| Formula | System | Method | Remark | z_max(molecules) − z_max(uncoated surface), excluding H atoms [angstrom] |
|---|---|---|---|---|
| bare Pt(111) | ordered monolayer of the phosphonic acid C2H7O3P (R-PO(OH)2 → RPO3H* + ½ H2, R = ethyl), 5 molecules per nm², 1 per cell | rev-vdW-DF2 | this kind of calculation missed its lab check; includes a rearrangement of the surface | 5.4 |
| unmodified aluminum (111) | ordered monolayer of the phosphonic acid C10H6F17O3P (R-PO(OH)2 → RPO3H* + ½ H2, R = 1H,1H,2H,2H-perfluorodecyl), 1-molecule cell, 2.9 molecules/nm² | rev-vdW-DF2 | this kind of calculation missed its lab check | 13.3 |